First-principles data

Compound; Space group; System; Functional; Remark; Result
amorphous ternary oxide containing indium and gallium in a mole ratio of 2 to 1; -; "In atom (with a share of the trapped electrons; neighbours O at 2.19, 2.19, 2.20 and 2.23 Å; nearest metal In at 2.77 Å; 4.04 Å from the defect) at interstitial H (charge -1; as a hydroxyl; nearest metals Ga at 2.4 Å, In at 2.7 Å, In at 2.8 Å, Ga at 2.8 Å and In at 3.0 Å)"; HSE06 ΔSCF on r²SCAN geometries; "not checked against measurements; a learned potential made the glass; it may ionize in a larger cell; metals trap two of the electrons, and in HSE06 such forms are almost never as stable as charge +1; without the cell's charged background, about 0.2 eV higher per unit of positive charge"; XPS chemical shift ΔEb of the In 3d level relative to its mean in the defect-free film -0.52 eV
amorphous Ga2O3; -; "Ga atom (with a share of the trapped electrons; neighbours O at 1.92, 1.97 and 2.11 Å; nearest metal Ga at 2.85 Å; 3.16 Å from the defect) at interstitial H (charge -1; as a hydroxyl; nearest metals Ga at 2.5 Å, Ga at 2.5 Å, Ga at 2.7 Å, Ga at 3.2 Å and Ga at 3.2 Å)"; r2SCAN meta-GGA; "a learned potential made the glass; metals trap two of the electrons"; defect-induced increase in the s-electron population of the atom's sphere 0.27
Au diffusion along the coincidence-site-lattice interface between Rh(111) and Al-terminated α-Al₂O₃(0001); -; matched at 3:1 surface cells, rotated by 30°, Al2O3 strained by -2.2% and -2.2%; RPBE; "the same calculation in r2SCAN missed its lab check; an idealized interface; the cell's two interfaces act on each other across the thin layer"; "excess energy of Au on a substitutional site over the most favorable Au configuration there 0.00 eV; energy of the Au_Rh–V_Rh pair relative to the most stable Au state there 0.69 eV"
m-HfO₂; -; Nb_Hf–Hᵢ center, net spin 1 μB at charge -1 and 2 μB at charge -2, in a metastable form at charge -1; HSE06 hybrid DFT; "the pair isn't bound at some charges; such energies were too low in their lab check"; optical ionization energy (vertical) for electron detrapping from charge -2 1.95 eV
hydroxylated α-Al2O3(0001), with 15.3 bridging OH per nm²; -; "band of the C-C stretch of CH2 bonded to C and Ru (mixed with the umbrella of CH3 bonded to C; scissor of CH2 bonded to C and Ru; the higher in wavenumber of 2 such; one mode per cell) at the reacting site after the step Ru(dmbd)(CO)3 → Ru(dmbd)(CO)2* + CO (dmbd = 2,3-dimethylbutadiene), 1.4 nm² cell"; r²SCAN+rVV10; the product may have lower forms; "d_avg of the bonds involved in the stretching mode 1.437 Å; Cartesian IFC between the bonded atoms in the bond direction 27.0 eV/Å²; proportion of the band due to the named motion 26 %"
amorphous ternary oxide containing gallium and zinc in a mole ratio of 2 to 1; -; "O atom (bonded to 2 Ga and 1 Zn; to 2 Ga and 2 Zn without the defect; 2.68 Å from the defect) at an O vacancy holding one H (charge +1; as H on metal; the missing O was bonded to 2 Ga and 2 Zn; nearest metals Ga at 2.2 Å, Zn at 2.4 Å, Ga at 2.4 Å, Zn at 2.6 Å and Ga at 3.5 Å)"; LAK on r²SCAN geometries; "such values missed their lab check; a learned potential made the glass"; ¹⁷O quadrupole coupling C_Q (eQV_zz/h) 4.89 MHz
oxidation of the Si–H bond in the silicon cluster model Si(SiH₃)F₂–H by aqueous H₂SO₅; -; 3 further explicit waters, etchant at 1 mol/L, its parts already together, multistep oxidation; PBE0-D3(BJ)/SMD//B3LYP-D4; this method missed its lab check; "free energy of the pre-reaction complex with respect to the isolated reactants at 25 °C 23.6 kJ mol⁻¹; Gibbs energy of the addition intermediate at 25 °C measured from the isolated reactants 56.0 kJ mol⁻¹; second transition-state free energy at 25 °C for oxygen–hydrogen bond formation with hydrogen transfer and cleavage of the Si–H and O–O bonds, referenced to infinitely separated reactants 80.9 kJ mol⁻¹; relative free energy of the product complex (PC) at 25 °C, with the sum of the isolated reactants set to zero -442.6 kJ mol⁻¹"
amorphous 3:2:1 indium-gallium-zinc oxide; -; "In atom (with a share of the trapped electrons; neighbours O at 2.14, 2.26, 2.27 and 2.34 Å; nearest metal In at 3.00 Å; 4.72 Å from the defect) at interstitial H (charge -1; as a hydroxyl; nearest metals In at 2.4 Å, Zn at 2.4 Å, In at 2.5 Å, Ga at 2.6 Å and In at 3.1 Å)"; r²SCAN ΔSCF; "not checked against measurements; a learned potential made the glass; metals trap two of the electrons, and in HSE06 such forms are almost never as stable as charge +1; without the cell's charged background, about 0.2 eV higher per unit of positive charge"; XPS chemical shift ΔEb of the In 3d level relative to its mean in the defect-free film -0.35 eV
oxygen vacancy close to the interface between amorphous SiO₂ and (010) β-Ga₂O₃; -; 1.5 Å into the amorphous SiO2 from interface 1, at a site bonded to 2 Si; HSE06 hybrid DFT; "one site in one model; a metastable level; includes a wider rearrangement of the stack; this method missed its lab check"; "Fermi level above the amorphous SiO₂ VBM at which charge states +1 and 0 have equal formation energy 1.43 eV; EC − Et (+1/0, a-SiO₂) 6.04 eV"
amorphous 5:1:3 indium-gallium-zinc oxide; -; "In atom (neighbours O at 2.07, 2.09, 2.14 and 2.24 Å; H at 1.80 Å; nearest metal Zn at 2.92 Å; 1.8 Å from the defect) at interstitial H (charge -1; as H on metal; nearest metals In at 1.8 Å, In at 1.9 Å, Zn at 2.8 Å, Ga at 2.9 Å and Zn at 3.2 Å)"; HSE06 on r²SCAN geometries; "such values missed their lab check, which had only other elements; a learned potential made the glass; usually not the lowest form at this charge"; "¹¹⁵In quadrupolar coupling constant C_Q -193 MHz; EFG asymmetry parameter η 0.14"
amorphous 1:2:1 indium-gallium-zinc oxide; -; O atom (bonded to 1 In, 1 Ga and 1 Zn at 1.85 to 2.11 Å), defect-free, quenched sample 6; r2SCAN meta-GGA; "such values missed their lab check; a learned potential made the glass"; "¹⁷O quadrupole coupling C_Q (eQV_zz/h) 5.37 MHz; EFG asymmetry parameter η 0.67"
aqueous reaction NH2OH + H16O2Si10 (SMILES O[Si]1(O)[SiH]2[SiH2][SiH]3[SiH2][SiH]([SiH2]2)[SiH2][SiH]1[SiH2]3) → H19NO3Si10 (SMILES NO[Si](O)(O)[SiH]1[SiH2][SiH]2[SiH2][SiH2][SiH2][SiH]([SiH2]2)[SiH2]1); -; undissociated molecules at 1 mol/L in pure water, no explicit solvent; PBE0-D3(BJ)/SMD//B3LYP-D4; checked against only a few measurements; free energy of reaction ΔGr (T = 25 °C) -44.9 kJ mol⁻¹
single V atom on free-standing ML h-BN with an N-rich 5-7 tilt grain boundary (N-N bonds, misorientation 21.8°); -; where it lands from below; r²SCAN+rVV10; this method missed its lab check; height above the mid-plane of the sheet -2.40 Å
H₃O⁺-assisted cleavage of the Ti–N bond in Ti(OH)₃-NH₂ (a model cluster for the oxidized titanium nitride surface) by HF in water; -; 3 further explicit waters, etchant at 1 mol/L, its parts already together, an alternative to the lowest path found, a path on which the metal first binds the new group; ωB97M-V/C-PCM//B3LYP-D4; "this method missed its lab check; the metal has fewer neighbors than in many solids, so may react far more easily than its film; the metal may hold too few waters; ωB97M-V's barriers on metals are below measured ones"; overall free-energy barrier ΔG‡ (25 °C, largest climb from the reactants or any earlier minimum) 45.1 kJ mol⁻¹
ordered In₀.₂₅Al₀.₇₅P; P-43m; Cl_P, an ordered alloy; DD-RSH-CAM; -; "transition level ε(+2/0) measured from the VBM 1.74 eV; transition level ε(+2/0) measured down from the CBM 0.81 eV"
C-type Y₂O₃; -; Hf_Y–Hᵢ center, charge -1, C1 symmetry, local vibrational mode: the 3rd highest of 3; r2SCAN meta-GGA; -; "H→D isotope shift of the defect's harmonic vibrational frequency -245.5 cm⁻¹; ratio of harmonic wavenumbers before and after replacing the H atom in the defect with deuterium 1.354"
4H-SiC; P6₃mc; Al_Si–F_C center, 4H polytype, charge 0, on the C site with 4 Si at 1.89 Å and the Si site with 4 C at 1.89 to 1.90 Å, atom: C with 3 Si at 1.85 to 1.86 Å and 1 Al at 1.93 Å, 1.9 Å from the defect; r²SCAN ΔSCF; such values missed their lab check; "C 1s core-level shift relative to the same site in the perfect crystal -0.62 eV; C 1s XPS chemical shift vs. the mean of all carbon sites in the defect-free crystal -0.59 eV; C 1s initial-state CLS vs. the equivalent site in defect-free bulk -0.67 eV; final-state contribution to the C 1s core-level shift relative to the same site in the perfect crystal 0.05 eV"
Cu; Fm-3m; randomly placed Pt atoms on Cu sites, 2.9 per 100 lattice sites; r²SCAN on PBEsol geometries; -; g(EF), electronic density of states per atom at the Fermi level 0.28 states/(eV atom)
Re at the coincidence interface of Mo(110) with N-terminated wurtzite AlN(000-1); -; one solute atom per 0.84 nm², matched at 6:5 surface cells, rotated by 19.5°, AlN strained by 1.4% and -0.6%; r2SCAN meta-GGA; "this method missed its lab check; an idealized interface, with no sites tried inside the AlN; includes a transfer of charge that parted faces wouldn't have"; "Rice-Wang ΔW_sep per solute, solute retained on the cleaved AlN surface (< 0 embrittling) 0.03 eV; change in work of separation per unit area, solute on the AlN fracture surface 0.01 J/m^2"
surface reaction SiH₂Cl₂* → SiHCl₂* + H* over MnP-structured RhSi(011), Si-terminated, axes b < a < c, with a preadsorbed Cl density of 8.8 per nm²; -; 1.58 nm² cell; RPBE//rev-vdW-DF2; "the layer rearranges into a higher form than its reference, and a lower one may exist; an adsorbed state may be short-lived"; reverse Ea relative to isolated adsorbed products 0.91 eV
β-Si₃N₄(0001) with surface densities of 6.0 nm⁻² for NH₂ and 6.0 nm⁻² for NH; -; band of the rock of NH2 bonded to Si (4 modes per cell) at the reacting site after the step Mo(CO)6 → Mo(CO)5* + CO, 1.5 nm² cell; r²SCAN+rVV10; the product may have lower forms; proportion of the band due to the named motion 72 %
O in a subsurface interstitial site of stepped Rh(211); -; the most weakly bound atom of an adsorbed layer of 5.6 O atoms/nm² (4 per cell), with the others left on the surface, most stable site 2.15 to 4.3 Å deep; rev-vdW-DF2; -; "maximum host-atom displacement induced by all O atoms in the cell 0.40 Å; E_strain of the host lattice (whole cell, due to all O atoms) 2.39 eV"
MoN; Pnma; P trapped at a vacancy of N, P next to 6 Mo and 6 N; RPBE on rescaled r²SCAN geometries; "not checked against measurements; the small cell strains the interstitial, raising its energy"; "interstitial P–vacancy binding energy without zero-point correction (positive = attractive) 3.89 eV; energy released when the vacancy captures an interstitial P atom (positive if exothermic, with r²SCAN zero-point correction) 3.89 eV"
amorphous 4:1:1 indium-gallium-zinc oxide; -; "In atom (bonded to 5 O; 3.48 Å from the defect) at an O vacancy with one H 4.0 Å away (charge -1; as H on metal; the missing O was bonded to 4 In; the metals nearest to the vacant site are In at 1.7 Å, In at 1.9 Å, In at 2.0 Å, Zn at 3.7 Å and Ga at 3.8 Å)"; LAK on r²SCAN geometries; "such values missed their lab check, which had only other elements; a learned potential made the glass; metals trap two of the electrons, and in HSE06 such forms are almost never as stable as charge +1"; ¹¹⁵In quadrupolar coupling constant C_Q 281 MHz